Simulation summary

formula & method & remark & Schottky barrier height for electrons [eV] & Schottky barrier height for holes [eV] \\
\hline
Si(111) contacted by TaSi2, with segregated Ga & r2SCAN with HSE06 band edges & this method failed its lab check & 0.56 & 0.56 \\